Computed values

compound  space group  case  method  result
Ta₅Nb₆Pt  Immm  -  DFT-r2SCAN  Drude plasma energy ħΩ_p 5.61 eV; rms electron group velocity at EF 4.81 ×10⁵ m/s; ρ0λ product 8.13 ×10⁻¹⁶ Ω m²; lowest plasma frequency ωp 5.06 eV; plasma frequency along the direction where it is highest 6.51 eV; figure of merit ρλ along the optimal transport axis 6.41 ×10⁻¹⁶ Ω m²
Ba2Pd(AsO4)2  C2/m  -  r²SCAN shifted to the HSE06 gap  E_onset (direct absorption, α = 1/μm) 5.02 eV; calculated energy difference ΔE (absorption onset minus band gap) 1.35 eV; E_onset (direct absorption, α = 10/μm) 5.53 eV; absorption coefficient at 589 nm from direct transitions 0.00 per μm; photovoltaic efficiency limit of a 0.5 μm film from direct optical transitions 0.0 %
LaNiSn  Pnma  119Sn Mössbauer parameters  DFT-r2SCAN  Sn IS vs. CaSnO₃ or SnO₂ 1.77 mm/s; quadrupolar splitting for Sn 0.28 mm/s; main component Vzz of the EFG tensor at Sn 2.95 ×10²¹ V/m²; tin electric field gradient (EFG) asymmetry parameter 0.99
Ca₂PtZn  P2₁/m  -  DFT-r2SCAN  main component Vzz of the EFG tensor at Zn 6.93 ×10²¹ V/m²; zinc electric field gradient (EFG) asymmetry parameter 0.66; magnitude of the Zn quadrupole coupling constant 20.4 MHz; Zn NQR frequency ν_NQR (highest line) 5.71 MHz
V₁₂Sn₃As  Pmmm  -  DFT-r2SCAN  net spin moment 0.0 μB per atom
AuSn₂P  R3̄m  -  DFT-r2SCAN  bulk modulus K 78 GPa
Ti₂VO₅(OH)  P2₁/c  -  r²SCAN+U shifted to the HSE06 gap  long-wavelength refractive index 2.28; high-frequency relative permittivity 5.19; 589 nm refractive index 2.41; birefringence in the long-wavelength limit 0.149; birefringence at 589 nm 0.162; E_onset (direct absorption, α = 1/μm) 2.66 eV
Ca₂Ir₃AuGa₄  P4̄m2  -  DFT-r2SCAN  DOS(EF) (with SOC) 0.38 per eV per atom
NaTmGe₂O₆  C2/c  -  r²SCAN shifted to the HSE06 gap  index of refraction at 589 nm for light polarized 3° from the c-axis 1.73; nb(589 nm) 1.73; refractive index at 589 nm nearly normal to the bc plane 1.75
Ca₅LaTe₆  C2/m  -  r²SCAN+rVV10  shear modulus μ 27.4 GPa; Young's modulus E 68.2 GPa; Poisson ratio 0.24; ρ_calc 4.76 g/cc; bulk modulus (K) 44.4 GPa; elastic anisotropy (universal index) 1.0
ScPd₂Cu₃  C2/c  -  DFT-r2SCAN  mean Sc Bader volume 10.0 Å³; mean Pd Bader volume 18.1 Å³; mean Cu Bader volume 12.7 Å³
NaCrSeS  R3m  -  DFT-r2SCAN  VB effective density of states at 300 K 2.3e+20 cm⁻³; ΔE to next VB (same spin) 0.00 eV; energy offset to the valence-band maximum of the other spin channel 0.04 eV